DFT results

compound, symmetry, case, expt., theory, remark, result
rock-salt GeC, -, +1.5% (001) biaxial strain, -, DFT-LDA, -, DOS near EF (about ±0.2 eV) 0.437 states/eV per atom; Fermi-surface average of vF 6.861 10⁵ m/s; strain energy 4.561 meV atom⁻¹; mean in-plane stress (negative in compression) 4.817 GPa
cubic InLaSr₂, Fm-3m, -, -, GGA-PBEsol, -, DOS near EF (about ±0.2 eV) 1.529 states/eV per atom; Fermi-surface average of vF 2.232 10⁵ m/s
cubic AlAs, -, +1% (111) biaxial strain, "unstrained AlAs (F-43m): band gap 2.17 eV (300 K, indirect)", HSE06@PBE, -, computed VBM–CBM gap 2.1 eV
rhombohedral NbVC₂, R-3m, -, -, GGA-PBEsol, -, heat of formation -0.5 eV per atom
trigonal ordered Rb₀.₅Na₁.₅O, P-3m1, with the lattice vectors of RbAg₃O₂, -, PBE+D3, doubtful: the gap is so narrow that the bands may be inverted, harmonic mean of the directional hole effective masses 0.777 mₑ
cubic NiFe₃N, Pm-3m, "uniaxial [110] strain of +1.5%, laterally clamped", -, BLYP, -, electronic density of states at the Fermi level N(EF) 0.896 states/eV per atom; near-EF spin polarization -62.32 %; largest atomic spin magnetic moment 2.344 Bohr magnetons
hexagonal LaCl₃, P6₃/m, with the lattice vectors of LaBr₃, -, GGA-PBE, without LO-TO splitting, ω_max(Γ) 210 1/cm
tetragonal GaAl₂BAs₄, P-42m, +2.4% (001) biaxial strain, -, GGA-PBEsol, doubtful: the gap is so narrow that the bands may be inverted, CBM effective mass 0.21 mₑ
monoclinic Al₂GaYN₄, Pm, -, -, GGA-PBEsol, -, lowest optical phonon frequency at Γ (imaginary shown as negative) 118.2 1/cm; direction-averaged optical dielectric constant 5.829; orientationally averaged refractive index in the long-wavelength limit 2.414
In2Sb2S3Te3, -, sheet, -, HSEsol, "doubtful: the k-points may have missed a band edge, or a crossing of bands", IP 5.3 eV
monoclinic ZrSSe, P2₁/m, -, -, MACE-MPA-0 (machine-learned potential), doubtful: it includes the strain energy of another functional's geometry, heat of formation -1.4 eV per atom
triclinic V₂LaRb₂O₇, P-1, -, -, PBE+U, -, largest atomic spin magnetic moment 1.000 Bohr magnetons